With ωB97X-D3(BJ), we obtain for gaseous Cr(OH)⁺ (quintet, cation of: hydroxochromium) an internuclear separation R(Cr–O) of 1.742 Å.
With PBE0-D3(BJ), we obtain for gaseous CrO2Br2 a central-atom-to-ligand Cr-O distance of 1.537 Å, a central-atom-to-ligand Cr-Br distance of 2.249 Å, an IAO charge on the central Cr of 1.24 e and a q_Bader(Cr), central atom of 1.91 e.